Computed values

Formula, Symmetry, Case, Theory, εs, measured
BaTa₂O₆, "P3̄1m, trigonal", +1.5% (112̄0) biaxial strain, DFT-r2SCAN, 16, "BaTa2O6 (phase not stated): static permittivity 22 (film, sputtered)"